Crystal  Symmetry  Case  Method  Remark  Result
the gas-phase reaction SiCl3(CH2CH2CH3) + Si(OSiH3)3 → SiCl2(CH2CH2CH3) + SiCl(OSiH3)3  -  second reactant: a molecular model of an E′ centre, which is a threefold Si with an unpaired electron; surface modeled: silica  PBE0-D3(BJ)//ωB97X-D3(BJ)  not checked against measurements  activation enthalpy at 298 K (from separated reactants, doublet path) 34.7 kJ/mol
chlorine substituting for oxygen in amorphous InGaZnO₄ with a low density of 5.24 g/cm³  -  O site, d(O–Ga) = 1.86, 1.90 Å and d(O–Zn) = 2.03, 2.27 Å in the defect-free cell, E_F = E_CBM, chemical potentials from ½Cl₂ and ½O₂  HSE06 (relaxed in HSE06)  a learned potential made the glass; not checked against measurements; one site in one model  formation energy (charge +1) 2.16 eV
electron-attachment-induced cleavage of vapor-phase GeCl₂I into neutral GeClI and the atomic chlorine anion  -  -  PBE0-D3(BJ)//ωB97X-D3(BJ)  not checked against measurements  thermochemical threshold energy at 0 K -1.34 eV
wurtzite ZnO with Mg on 16.7% of the cation sites  -  (0001) film at +2% biaxial strain, one quasi-random Zn40Mg8O48 cell, lowest unconstrained path found for polarization reversal in 48 formula units  r2SCAN  not checked against measurements  switching barrier 50.4 meV per formula unit
[Ca(NH₃)(OH)(H₂O)₄]+ (solvent: water)  -  singlet octahedral complex  ωB97M-V/SMD//B3LYP-D4 with no outer waters  -  HOMO energy -9.951 eV; LUMO energy (may be a diffuse state) 0.402 eV; continuum solvation energy -328.0 kJ/mol; dipole moment (about the center of mass) 9.79 D
amorphous In-Zn oxide (In:Zn = 2:1)  -  O atom (bonded to 3 In and 1 Zn at 2.08 to 2.19 Å), defect-free, quenched sample 1  LAK on r2SCAN geometries  such values missed their lab check; a learned potential made the glass  quadrupole coupling C_Q of ¹⁷O 1.31 MHz
a single Ru adatom on Co(0001) with a quarter monolayer of C  -  -  RPBE  not checked against measurements; the adatom is metastable, as it's lower once it enters or rearranges the surface; it may sink or react before it hops; the added element's arrangement is assumed  hopping diffusion barrier in the easiest direction 1.255 eV
copper  Fm3̄m, cubic  cleavage along the (211) plane, bulk interplanar distance at the cut d = 0.73 Å  r2SCAN  -  rigid separation energy (at a rigid opening of 1.05 Å) 1.921 J/m²; rigid separation energy (at a rigid opening of 1.4 Å) 2.462 J/m²; rigid separation energy (at a rigid opening of 1.9 Å) 2.993 J/m²; rigid separation energy (at a rigid opening of 2.6 Å) 3.394 J/m²; rigid separation energy (at a rigid opening of 3.6 Å) 3.611 J/m²; rigid separation energy (rigidly separated, far apart) 3.680 J/m²
amorphous Al2SiO5  -  reaction Si-O + NH3 → Si-NH2 + H-O of one molecule with one Si-O bond, at one 1.61 Å bond picked as typical, with the attacked Si bonded to 4 O, and the leaving O to 1 Si and 1 Al at an angle of 150° to the bond  r2SCAN+rVV10  a learned potential made the glass  calculated gap of the cell at Γ (before the molecule comes) 4.53 eV; calculated gap of the cell at Γ (with the molecule beside it, before it reacts) 4.68 eV
Hf₀.₅Zr₀.₅O₂:Ce (Pca2₁, Ce on 6.25% of cation sites)  -  ε = +1% (biaxial), (001) film, Hf₁₅Zr₁₅Ce₂O₆₄ SQS supercell, uniform P reversal, oxygen moving across the cation planes via a Pbcm structure  r2SCAN  not checked against measurements  switching barrier 166.6 meV per formula unit; energy of the reversed state relative to the start, with the dopants left in place 0.1 meV per formula unit; spontaneous polarization (half the charge switched along c) 71.7 μC/cm²
amorphous oxide with a metal composition of In:Ga:Zn = 1:3:6  -  Zn atom (neighbours O at 1.88, 1.88 and 1.90 Å; nearest metal Zn at 2.80 Å; 1.69 Å from the defect) at an O vacancy holding one H (charge 0; as H on metal; the missing O was bonded to 1 Ga and 3 Zn; nearest metals Zn at 1.6 Å, Zn at 1.7 Å, Zn at 1.8 Å, Zn at 3.5 Å and Zn at 3.5 Å)  LAK on r2SCAN geometries  not checked against measurements; a learned potential made the glass; the isotropic part lacks core polarization; this form is never the stable one in HSE06  isotropic ⁶⁷Zn hyperfine coupling -20.1 MHz; principal ⁶⁷Zn hyperfine value (smallest in size) -13.1 MHz; principal ⁶⁷Zn hyperfine value (middle in size) -22.3 MHz; principal ⁶⁷Zn hyperfine value (largest in size) -24.8 MHz
B diffusion along the Σ11 (113)[11̄0] symmetric tilt grain boundary in fcc Rh  -  -  RPBE  the same calculation in r2SCAN missed its lab check  energy of the substitutional B above the most stable state of B there 1.55 eV; energy of the interstitial B above the most stable state of B there 0.00 eV
5-layer stack of WS2 in AbA BcB CaC BcB CbC stacking  -  stacking listed bottom to top, anions in uppercase  LDA  not checked against measurements  mean electrostatic potential at layer 2's atoms minus layer 1's (from the bottom) -66.7 mV; mean electrostatic potential at layer 3's atoms minus layer 2's (from the bottom) -77.7 mV; mean electrostatic potential at layer 4's atoms minus layer 3's (from the bottom) 76.6 mV; mean electrostatic potential at layer 5's atoms minus layer 4's (from the bottom) -12.2 mV
gaseous SiCl2(NEtMe)  -  name: dichloro(ethylmethylamido)silicon  ωB97M-V//ωB97X-D3(BJ)  -  Si 3p share of the orbital emptied by vertical ionization 28 %; Si 3s share of the orbital emptied by vertical ionization 23 %; Cl 3p share of the orbital emptied by vertical ionization 20 %; N 2p share of the orbital emptied by vertical ionization 18 %; share of the orbital emptied by vertical ionization that lies outside the free atoms' occupied shells 5 %; root-mean-square radius of the orbital emptied by vertical ionization 1.9 Å
otherwise H-covered Si(001)-(2×1) with SB steps (rebonded)  -  reaction H2Se(g) → SeH* + H* (dissociative adsorption) at two neighbouring rebonded atoms at a step's foot (bare Si and bare Si), surface cell area 4.73 nm²  rev-vdW-DF2//r2SCAN+rVV10  r2SCAN+rVV10 missed its lab check on barriers  activation barrier (from the adsorbed state) -0.04 eV; transition-state energy (relative to the separated reactants) -0.35 eV; reverse barrier 2.58 eV; overall barrier (largest rise from any state to a later one) 0.00 eV
gaseous TeMe(SH)⁺  -  doublet, cation of: methyl(sulfanyl)tellurium  ωB97X-D3(BJ)  -  zero-point energy 1.274 eV; lowest harmonic wavenumber 102 cm-1; highest harmonic wavenumber 3202 cm-1
wurtzite AlN:Zr with 12.5% cation-site substitution and 4.17% of cation sites vacant for charge compensation  -  single-domain, fully relaxed Al₄₀Zr₆N₄₈ supercell, one special quasi-random structure  r2SCAN  not checked against measurements  piezoelectric constant e33 2.24 C/m²; piezoelectric constant e31 -0.55 C/m²; piezoelectric constant e15 -0.25 C/m²; piezoelectric constant e31,f of a clamped film -1.45 C/m²
Zr2Ga3  Fdd2  r2SCAN structure, axes c < a < b  r2SCAN + spin-orbit coupling + Boltzmann transport with a constant mean free path  the same calculation in r2SCAN missed its lab check  apparent carrier density from the size of the mean Hall coefficient at 295 K 1.35 ×10²² cm⁻³; Hall mobility at 295 K per nm of mean free path 2.37 cm²/(V s)
hydroxylated m-HfO₂(1̄11) (2.3 terminal OH and 2.3 μ-OH per nm²)  -  band of the O-H stretch of hydrogen-bonded OH bonded to two Hf (one mode per cell) at the reacting site before the step O-H* + SiMe3Cl → O-SiMe3* + HCl, 1.3 nm² supercell  r2SCAN+rVV10  -  mean length of the stretching bonds 0.997 Å; Cartesian force constant between the bond's two atoms (along the bond) 34.0 eV/Å²; hydrogen-bond length from H to O 1.73 Å
CHC(a) → CH(a) + C(a), CoSi(100), Co/Si termination  -  -  harmonic transition-state theory on RPBE//rev-vdW-DF2  -  log10 of the forward rate constant in s⁻¹ (200 °C) -6.0; log10 of the forward rate constant in s⁻¹ (300 °C) -2.7; log10 of the forward rate constant in s⁻¹ (400 °C) -0.5
dissociative ionization of gaseous BrF by electron impact to give Br + F⁺ + 2 e⁻  -  -  ωB97M-V//ωB97X-D3(BJ)  not checked against measurements  thermochemical threshold energy at 0 K 19.92 eV
[MoF(OH)₂(H₂O)₃] species in an aqueous medium  -  octahedral, S = 3/2  ωB97M-V/SMD//B3LYP-D4 with 12 explicit outer waters  -  total intrinsic atomic orbital charge on the outer waters -0.03 e
excess Zn atom in non-crystalline Si₃N₄  -  q = 0, ensemble mean over amorphous models, lowest-energy site in each  HSE06 on r2SCAN geometries  not checked against measurements; a learned potential made the glass; the guest binds to a flaw of the glass in some cells  solution energy (against a free Zn atom) -0.45 eV
CH3 adsorbed on Ir(111) precovered with 7.8 CH3 per nm²  -  1.03 nm² cell  optB88-vdW//rev-vdW-DF2  the same calculation in rev-vdW-DF2 missed its lab check on clean surfaces  adsorption energy (negative if bound) -1.06 eV; change in adsorption energy from the clean surface (positive if weaker) 1.13 eV
reaction AlH3(N(CH3)3)* → AlH2(N(CH3)3)* + H* on Al/Ni-terminated NiAl(110) precovered with 12.8 Al per nm²  -  0.94 nm² surface supercell  rev-vdW-DF2  this method missed its lab check on clean surfaces' barriers  activation barrier from the adsorbed reactant 0.09 eV; energy of the transition state relative to the gas-phase reactant -0.98 eV; energy of the transition state less that on the clean surface, both relative to the gas 0.86 eV
clean AlAs(110)  -  reaction Si (adatom) + Al (top layer) → Si (top layer) + Al (adatom) (an adatom's exchange into the top layer), 1.36 nm² cell  RPBE//r2SCAN+rVV10  not checked against measurements; a structure isn't fully relaxed  activation barrier 1.09 eV; reverse barrier 1.21 eV
CH₂C(C)CCH* → CH₂CC* + CHC* step on ruthenium/silicon-terminated CsCl-type RuSi(110)  -  -  RPBE//rev-vdW-DF2  not checked against measurements  reaction energy (each species adsorbed separately) 0.03 eV
gas-phase dissociative ionization e⁻ + HfCp2Me2 → HfCpMe2⁺ + Cp + 2 e⁻  -  -  PBE0-D3(BJ)//ωB97X-D3(BJ)  not checked against measurements  thermochemical threshold energy at 0 K 10.25 eV
gas-phase reaction SiHCl3 + NH3 → SiHCl2(NH2) + HCl  -  -  CCSD(T)//PBE0-D3(BJ)  not checked against measurements; the barrier from the reactants' complex may be much higher  activation enthalpy at 298 K (one step, from separated reactants) 59.4 kJ/mol
aqueous cleavage of the Si-Si bond of Si(OH)-Si under the dimer of a nine-atom cage cut from Si(100) and capped with H (a cluster model of silicon) by water  -  adduct-free direct route in pure H₂O, 3 explicit waters in addition to the reactants  ωB97M-V/SMD//B3LYP-D4  this method missed its lab check  Gibbs energy of the reactant complex relative to the separated reactants (25 °C) 13.8 kJ/mol; Gibbs energy of the first transition state relative to the separated reactants (Si-O forms, Si-Si breaks and H transfer, 25 °C) 90.7 kJ/mol; Gibbs energy of the intermediate relative to the separated reactants (with the bond broken and a new group on the center, 25 °C) 82.5 kJ/mol; Gibbs energy of the second transition state relative to the separated reactants (2 H transfers, 25 °C) 85.1 kJ/mol; Gibbs energy of the product complex relative to the separated reactants (25 °C) -76.9 kJ/mol
isolated S⁰–Ru⁰ atom pair  -  most stable electronic state found, plus sign indicates excess positive charge on the Ru side  scalar-relativistic r2SCAN  -  dipole moment (1.2 Å apart) -0.02 D; dipole moment (1.3 Å apart) -0.42 D; dipole moment (1.4 Å apart) -0.01 D; dipole moment (1.5 Å apart) 0.32 D; dipole moment (1.6 Å apart) 1.70 D; dipole moment (1.8 Å apart) 2.45 D
W in place of one Si atom 0.4 Å below the Sc-terminated ScSi(010) surface  -  axes c < a < b  RPBE on rescaled rev-vdW-DF2 geometries  the same calculation in rev-vdW-DF2 missed its lab check on pure metals; reference state: run without spin, though it may be magnetic  segregation energy (from the like site 5.4 Å deep, negative if this site is favored) -0.13 eV